Calculated properties

Within r2SCAN on r2SCAN+rVV10 geometries, a surface Zr atom (bonded to 6 O, and to C of the adsorbate; 0.8 Å below the adsorbate-free surface's top heavy atom) beside intact adsorbed AlEt3 on clean monoclinic ZrO₂(1̄11) slab (adsorbate coverage of 0.75 per nm²) is found to have a ground-state q_Bader(Zr) of 2.64 e and a Bader atomic charge q(Zr) in the core-hole final state, hole charge counted of 2.63 e.